Simulation summary

| formula | space group | system | functional | remark | result |
|---|---|---|---|---|---|
| 4H-germanium(0001) surface | - | 13.4 Å film, hydrogen-capped | PBE | - | electron affinity χ 4.26 eV |
| CrHfN$_{3}$Zr | P3m1 | molybdenum atom occupying a chromium lattice site (Mo$_\text{Cr}$), 1 in 6 | r2SCAN+rVV10 | - | average DOS within approximately ±0.4 eV of the Fermi level 0.276 states/eV per atom; spin polarisation near the Fermi level 3.24 %; total magnetic moment per cell 0.783 μ_B; highest spin magnetic moment among all atomic sites 2.248 μ_B |
| AgTaW$_{3}$(010) surface | Cm | 6.8 Å film | PBEsol | - | surface energy σ 2.78 J m-2 |
| lanthanum diiodide | I4/mmm | atomically thin sheet, 3 layers | PBE+D3(BJ) | - | average DOS within approximately ±0.2 eV of the Fermi level 0.383 states/eV per atom |
| Cd$_{4}$Hg$_{2}$S$_{3}$Se$_{3}$ | P3m1 | neutral mercury-on-cadmium antisite defect (Hg$_\text{Cd}$) (site 2 of 4), 36-atom cell, from the pure elements | PBE+D3(BJ) | doubtful: it includes the strain energy of another functional's geometry | energy of formation 0.86 eV |
| B$_{4}$RuZn(110) surface | Pmm2 | 7.3 Å film | PBE | - | work function Φ 4.43 eV |
| Ag2CuSn | Pmn21 | (100) surface, 6.9 Å film | optB88-vdW | - | work function Φ 4.49 eV |
| TiW$_{2}$(11$\bar{2}$0) surface | P$\bar{3}$m1 | 11.1 Å film | PBEsol | - | average DOS within approximately ±0.2 eV of the Fermi level 1.048 states/eV per atom |
| SiGe3S8 | C2 | neutral S vacancy (site 3 of 4), 24-atom cell | HSE06@PBE | - | calculated widest DOS gap near the Fermi level E$_{F}$ 2.046 eV; calculated energy of the lowest unoccupied state relative to the highest occupied state 2.046 eV |
| VW2N3 | Amm2 | (010) surface, 5.7 Å film | PBE | - | average DOS within approximately ±0.2 eV of the Fermi level 0.628 states/eV per atom |
| W4Se7Te | P3m1 | neutral W vacancy (site 1 of 4), 36-atom cell | r2SCAN+rVV10 | - | average outward movement of the atoms coordinating the defect site -0.044 Å; largest displacement of a host atom 0.200 Å |
| ordered Sc$_{0.5}$In$_{0.5}$N | R$\bar{3}$m | neutral vacancy on the indium sublattice (V$_\text{In}$), under +2% of biaxial strain in the (0001) plane ({111} on the underlying cubic axes), 28-atom cell, from the pure elements | PBEsol | doubtful: it includes the strain energy of another functional's geometry | energy of formation 4.80 eV |
| ferroelectric lithium tantalate(11$\bar{2}$0) surface | - | 7.7 Å film | PBE | - | electron affinity χ 3.81 eV |
| AlGa$_{2}$O$_{6}$Sc | Cm | neutral vacancy on the gallium sublattice (V$_\text{Ga}$) (site 2 of 2), 30-atom cell | LDA | - | total magnetic moment per cell 2.998 μ_B; highest spin magnetic moment among all atomic sites 0.494 μ_B |
| tungsten digermanide | I4/mmm | neutral interstitial hydrogen atom (H$_\text{i}$), 48-atom cell | PBEsol | - | largest displacement of a host atom 0.171 Å |
| NTi$_{3}$Tl | Pm$\bar{3}$m | neutral vacancy on the thallium sublattice (V$_\text{Tl}$), 35-atom cell, from the pure elements | PBE | - | energy of formation 2.04 eV |